Calculations on the (010) face of BaSn5Te6 [C2/m, #12] (film 20.4 angstroms in thickness) with DFT-PBEsol yield an electron affinity (EA) of 4.43 eV.